DFT results

Compound; Space group; System; Functional; Remark; Result
gaseous ZnCl(acac)⁻; -; doublet, anion of: (acetylacetonato)chlorozinc; ωB97X-D3(BJ); -; "Hirshfeld charge q(Zn) 0.51 e; Hirshfeld charge q(Cl) -0.45 e; Hirshfeld charge of the acetylacetonate ligand -1.06 e; Hirshfeld spin density on Zn 0.01; Hirshfeld spin density on Cl 0.00; Hirshfeld spin population on the acetylacetonato ligand 0.99"
In-Ga-Zn oxide (amorphous, 1:3:6 metal atomic ratio); -; "O atom (of a hydroxyl; neighbours Zn at 1.97 Å (which has 4 O), In at 2.14 Å (5 O); H at 0.970 Å; 0.97 Å from the defect) at interstitial H (charge +1; as a hydroxyl; nearest metals Zn at 2.5 Å, Zn at 2.5 Å, In at 2.7 Å, Ga at 2.9 Å and Zn at 3.0 Å), 1 eV smearing, energy calibration from the experimental ZnO peak position"; LAK with a full core hole on r2SCAN geometries; "not checked against measurements; a learned potential made the glass; the structure isn't a minimum in HSE06"; "oxygen K-edge photoabsorption cross section at peak 1 of 2 1.24 Mb; absolute height of the 2nd of 2 peaks in the oxygen K-edge absorption spectrum 0.82 Mb"
polar orthorhombic (Pca21) ZrO2 with Y on 18.8% of the cation sites and compensating vacancies on 4.69% of the O sites; -; zero pressure, one Zr26Y6O61 SQS; r2SCAN+rVV10; "the polar phase is strongly distorted; a more distorted form of the stress-free polar phase is lower"; "ε_r^S (static, mean) 29.0; mean optical dielectric constant 4.79; ε_aa(0) at fixed strain, a being the long axis 23.0; static dielectric constant along b at fixed strain 26.5; static dielectric constant parallel to the polarization axis c at constant strain 37.6"
amorphous SiO2 with 4.1 OH per nm²; -; "surface O atom (bonded to Si, and to Si of the adsorbate; 0.4 Å below the adsorbate-free surface's top heavy atom) beside the adsorbed product of the step O-H* + SiMe3(NEt2) → O-SiMe2(NEt2)* + CH4, coverage 0.69 per nm²"; HSE06 ΔSCF on r2SCAN+rVV10 geometries; "its lab check passed, but had no case like this; one small patch, and a learned potential made the glass; the surface is metastable, as it has a lower form; the product may have lower forms"; "O 1s core ionization energy (relative to the vacuum level of the surface with no adsorbate, calibrated using one experimental peak) 537.67 eV; O 1s core-level shift with respect to the substrate line -0.50 eV"
4H-SiC; #186; As(Si)-C(Si) complex, 4H polytype, charge +1, C1 symmetry, local vibrational mode: the 6th highest of 6 found about its light atoms, mainly a stretch of C-C, in a phonon gap; r2SCAN; "its lab check passed, but had no case like this; the defect has a further local mode, which wasn't calculated"; "harm. freq. 674 cm-1; vibrational frequency in the harmonic approximation with the defect's C labelled as ¹³C rather than ¹²C 670 cm-1; harmonic LVM frequency ω with ¹³C instead of ¹²C at one neighbour 1.68 Å from the defect C atom 662 cm-1"
am-In2O3; -; "O atom (bonded to 4 In; 2.76 Å from the defect) at interstitial H (charge -1; as a hydroxyl; nearest metals In at 2.4 Å, In at 2.5 Å, In at 2.6 Å, In at 2.8 Å and In at 3.1 Å)"; LAK on r2SCAN geometries; "such values missed their lab check; a learned potential made the glass; the structure isn't a minimum in HSE06; metals trap two of the electrons, and in HSE06 such forms are almost never as stable as charge +1; includes a lasting rearrangement of the glass"; ¹⁷O quadrupole coupling C_Q (eQV_zz/h) 5.22 MHz
the reaction Al(CH3)2F* → Al(CH3)2* + F* on Al/Ni-terminated NiAl(110); -; -; optB88-vdW//rev-vdW-DF2; this method puts whole depositions too far uphill; reaction energy for separately adsorbed reactants and products 0.62 eV
nitrogen substituting for oxygen in amorphous indium gallium zinc oxide (In:Ga:Zn = 2:2:1); -; charge state 0, bond lengths N–Ga 1.90 and 1.92 Å, N–In 2.24 Å; r2SCAN; a learned potential made the glass; Bader charge on that N atom -1.16 e